Computed values

r²SCAN+rVV10//rev-vdW-DF2 run on dissociation of adsorbed NH2N into adsorbed NHN and H on Ir(211) (remark: not checked against measurements) finished: reaction energy relative to isolated adsorbed species, without coadsorbate interactions = -0.43 eV
r²SCAN on HSE06 geometries run on α-quartz silica in P3221, Ge–Ge complex (Ge_Si–Ge_Si), charge -1, spin 1/2, about C1 symmetry, nucleus: O with 1 Si at 1.59 Å and 1 Ge at 1.79 Å, 1.79 Å from the atom with the most spin (remark: this charge is never the stable one) finished: eQV_zz/h at the ¹⁷O nucleus = -5.48 MHz, Voronoi atomic spin population ρ = 0.025 electrons